DFT results

orthorhombic Ta₂VC₃ (space group Immm) (under biaxial strain of -2.4% in the (001) plane) was studied in r2SCAN, where its longest V bond length in the first coordination shell equals 2.157 Å and its (001) out-of-plane strain equals 1.633 %. orthorhombic Ba₂FeVO₆ (space group Pmm2) (-0.8% uniaxial strain parallel to [100]) was studied in PBEsol, where its longest V bond length in the first coordination shell equals 1.934 Å and its average lateral strain equals 0.351 %.